Computed values

SOGGA run on tetragonal Cu₂Si₂Sr (I4/mmm, no. 139) (remark: doubtful: it includes the strain energy of another functional's geometry) finished: formation energy from the elements = -0.41 eV/atom
PET-OMat-S (machine-learned potential) run on monoclinic Ba₃HfP₆Zr₂ (C2/m, no. 12) finished: formation energy from the elements = -1.13 eV/atom
HSE06 hybrid DFT run on monoclinic Bi₂Br₂MgMnS₄ (C2/m, no. 12), (110) face, 11.1 Å thin film (remark: not the ground state) finished: maximum spin magnetic moment on a single atom = 4.571 Bohr magnetons
BLYP run on monoclinic CuRh₂Ti₂Zn (C2/m, no. 12) finished: density of states within about 0.4 eV of the Fermi energy = 0.657 states/eV per atom
HSE06 hybrid DFT run on tetragonal AgCuS₄SiZn (I-4, no. 82) finished: a-axis length = 5.570 Å, lattice constant c = 10.11 Å, density ρ = 4.161 g/cm3, average distance from each atom to its closest neighbor = 2.243 Å, average distance between Cu and its 4 nearest neighbours = 2.342 Å, average distance between Ag and its 4 nearest neighbours = 2.557 Å
HSE06 hybrid DFT run on monoclinic Au₃In₃S₃Se₂Te (Cm, no. 8) (remark: doubtful: this method may have relaxed the cell to another structure than the given one) finished: density of states within about 0.4 eV of the Fermi energy = 0.153 states/eV per atom, energy relative to the composition-weighted average of AuInSTe and AuInSSe in their R3m forms = -1.819 meV/atom
HSE12s run on rhombohedral Ga₃InLa₄ (R-3m, no. 166), (11-20) face, 13.3 Å thin film (remark: doubtful: the cell's symmetry or starting geometry may have kept it from a lower structure) finished: workfunction = 3.12 eV
DFT (PBEsol) run on orthorhombic AlCo₃Hf₃In₂Ir₃ (Imm2, no. 44) finished: net magnetization = 0.25 Bohr magnetons per atom